Relaxed structures from a DFT study of Ge on Al's site next to Zn on Al's site in Al2O3 (R-3c)

They can include metastable forms, forms that only their symmetry keeps from distorting, and reference structures, such as a clean host or a free molecule. Many lattices were held, and may come from another functional. Learned potentials proposed many of the starting structures, and made any amorphous part.

A supercell with the defect (74 Al, 1 Ge, 114 O and 1 Zn atoms, charge +1, net moment 1 μB), relaxed in HSE06:
190
Lattice="4.7596 10.9917 -4.3321 7.1393 -9.6178 -4.3321 -11.8989 -1.374 -4.3321" pbc="T T T"
Al 0.002 0.001 -11.083
Al 0.007 -2.753 -10.595
Al -2.38 1.381 -10.6
Al 2.378 1.375 -10.59
O -3.107 -2.863 -9.755
O -0.726 -1.265 -9.754
O -3.305 0.004 -9.756
O -3.108 2.861 -9.751
O -3.107 -5.379 -9.744
O -0.923 -4.114 -9.737
O 1.653 -2.861 -9.747
O 4.03 -1.263 -9.746
O 1.456 -0.002 -9.748
O 6.215 -0.001 -9.75
O -0.733 1.255 -9.744
O 4.028 1.261 -9.747
O 1.648 2.857 -9.744
O -0.924 4.12 -9.748
O -3.109 5.383 -9.747
Al -2.383 -1.373 -8.977
Al -4.761 -5.488 -8.899
Al 0.001 -5.496 -8.905
Al 2.384 -1.377 -8.908
Al 7.137 -1.372 -8.905
Al -4.758 2.748 -8.916
Al -0.005 2.747 -8.913
Al 4.755 2.747 -8.902
Al -2.385 6.867 -8.904
Al -4.76 -8.234 -8.42
Al -2.388 -4.14 -8.437
Al 2.388 -4.124 -8.429
Al -4.772 0.011 -8.439
Al 0.016 -0.002 -8.44
Al 4.755 0.003 -8.423
Al 9.524 0 -8.421
Al -2.378 4.125 -8.428
Al 2.378 4.113 -8.423
Al -4.759 8.242 -8.423
O -3.841 -9.615 -7.583
O -6.412 -8.355 -7.582
O -1.653 -8.355 -7.58
O -4.027 -6.754 -7.571
O 0.721 -6.755 -7.579
O -6.217 -5.488 -7.573
O -1.459 -5.491 -7.577
O 3.306 -5.495 -7.587
O -4.029 -4.231 -7.581
O 0.735 -4.24 -7.584
O 5.491 -4.183 -7.585
O -6.426 -2.639 -7.587
O -1.641 -2.63 -7.579
O 3.101 -2.632 -7.579
O 7.871 -2.628 -7.584
O -3.838 -1.41 -7.608
O 0.915 -1.375 -7.582
O 5.683 -1.361 -7.58
O 10.443 -1.375 -7.58
O -6.409 -0.116 -7.581
O -1.666 -0.119 -7.595
O 3.103 -0.111 -7.581
O 7.871 -0.107 -7.585
O -4.035 1.486 -7.594
O 0.724 1.483 -7.579
O 5.484 1.486 -7.581
O 10.248 1.487 -7.585
O -6.22 2.744 -7.583
O -1.456 2.75 -7.587
O 3.299 2.746 -7.58
O 8.063 2.748 -7.588
O -4.03 4.007 -7.579
O 0.728 4.014 -7.583
O 5.486 4.009 -7.579
O -6.408 5.607 -7.58
O -1.65 5.61 -7.586
O 3.109 5.602 -7.579
O -3.837 6.869 -7.582
O 0.926 6.876 -7.592
O -6.409 8.131 -7.582
O -1.659 8.132 -7.581
O -4.037 9.729 -7.581
Al -4.806 -2.776 -6.751
Al 7.135 1.376 -6.751
Al -7.14 -6.867 -6.743
Al -2.379 -6.872 -6.737
Al 2.37 -6.845 -6.727
Al 0.042 -2.77 -6.744
Al 4.757 -2.731 -6.741
Al 9.521 -2.748 -6.747
Al -7.147 1.369 -6.74
Al -2.393 1.399 -6.741
Al 2.38 1.374 -6.736
Al -4.756 5.498 -6.738
Al -0.001 5.505 -6.74
Al 4.761 5.488 -6.733
Al -2.392 9.615 -6.735
Al -4.757 -5.507 -6.254
Al -0.006 -5.503 -6.257
Al -7.151 -1.373 -6.259
Ge -2.387 -1.389 -6.284
Al 2.383 -1.368 -6.26
Al 7.134 -1.374 -6.263
Al -4.795 2.749 -6.273
Al 4.756 2.747 -6.257
Al -9.514 2.754 -6.256
Al 0.014 2.776 -6.271
Al -2.38 6.869 -6.256
Al 7.14 6.868 -6.256
Al 2.365 -9.621 -6.245
Al 4.78 -5.48 -6.25
Al 2.384 6.862 -6.249
O -3.166 0.057 -5.519
O -0.897 1.347 -5.473
O -3.106 2.673 -5.466
O 4.032 -9.728 -5.431
O 1.644 -8.13 -5.408
O 6.406 -8.127 -5.425
O -0.927 -6.87 -5.413
O 3.836 -6.87 -5.429
O -3.107 -5.608 -5.412
O 1.646 -5.603 -5.415
O 6.421 -5.592 -5.387
O -5.479 -4.009 -5.413
O -0.727 -4.003 -5.417
O 4.029 -4.005 -5.415
O -8.062 -2.75 -5.417
O -3.284 -2.759 -5.437
O 1.446 -2.742 -5.414
O 6.217 -2.739 -5.409
O -10.247 -1.486 -5.417
O -5.489 -1.504 -5.425
O -0.744 -1.474 -5.438
O 4.027 -1.482 -5.418
O -7.87 0.112 -5.416
O 1.647 0.111 -5.414
O 6.414 0.114 -5.412
O -10.439 1.378 -5.415
O -5.684 1.369 -5.42
O 3.834 1.374 -5.414
O -7.866 2.637 -5.413
O 1.651 2.639 -5.415
O 6.409 2.636 -5.42
O -5.492 4.233 -5.418
O -0.724 4.242 -5.42
O 4.031 4.233 -5.413
O -3.3 5.496 -5.414
O 1.459 5.499 -5.417
O 6.219 5.495 -5.413
O -0.724 6.765 -5.424
O 4.033 6.757 -5.416
O 1.651 8.354 -5.419
O 6.41 8.355 -5.418
O 3.839 9.612 -5.406
Al 4.758 -8.24 -4.581
Al -2.366 -4.149 -4.555
Al 2.384 -4.125 -4.571
Al -9.521 0.002 -4.572
Al -4.78 -0.013 -4.579
Al 0.017 0.009 -4.551
Al 4.755 0 -4.576
Al 2.381 4.126 -4.57
Al 4.763 8.24 -4.571
Al -2.359 4.144 -4.548
Al 2.377 -6.872 -4.089
Al -4.782 -2.75 -4.076
Al 0.008 -2.772 -4.071
Al 4.753 -2.753 -4.098
Al -7.145 1.377 -4.09
Al 2.381 1.38 -4.089
Al 0.004 5.505 -4.087
Al 4.761 5.496 -4.091
Zn -2.367 1.402 -3.998
O 3.109 -5.386 -3.253
O -1.649 -2.869 -3.256
O 3.104 -2.862 -3.253
O -4.027 -1.265 -3.268
O 0.732 -1.273 -3.261
O -6.23 -0.01 -3.256
O 0.72 1.266 -3.253
O 0.924 -4.132 -3.247
O -1.409 -0.088 -3.241
O 3.297 0.002 -3.249
O -4.132 1.25 -3.247
O 3.109 2.861 -3.249
O -1.589 2.996 -3.215
O 0.94 4.139 -3.245
O 3.117 5.389 -3.247
Al -2.392 -1.399 -2.392
Al 2.383 -1.378 -2.407
Al 0.017 2.772 -2.398
Al 0.005 0 -1.902
